| Crystal | Space group | Case | Functional | Remark | Result |
|---|---|---|---|---|---|
| rhombohedral SiP | R3m | ultrathin sheet, 2L | PBEsol+D3(BJ) | - | electron affinity χ 4.62 eV |
| Cd2Zn3S2Se3 | Imm2 | - | DFT-PBEsol | without LO-TO splitting | highest phonon wavenumber at q = 0 (without LO–TO splitting) 297 1/cm |